DFT results

GaB3N2P2 [Imm2, #44] (under biaxial strain of +1.6% in the (010) plane) was studied in GFN1-xTB (tight binding), where its lowest optical phonon at the zone centre (negative if imaginary) equals -190.3 cm⁻¹.
zirconium silicon telluride (ZrSiTe) [P4/nmm, #129] was studied in r2SCAN+rVV10 (remark: doubtful: it relaxed to a cell whose proportions differ from the given one's by over 8%), where its lowest optical phonon at the zone centre (negative if imaginary) equals 73.46 cm⁻¹.